Calculations on SnO (Pmn2_1, orthorhombic) with r²SCAN (remark: doubtful: it includes the strain energy of another functional's geometry) yield a ΔE (vs. Cmce phase) of -59.90 meV/atom.

With r²SCAN, we obtain for low cristobalite (SiO2) (remark: doubtful: it includes the strain energy of another functional's geometry) a ΔE (vs. Cmce phase) of -10.40 meV/atom.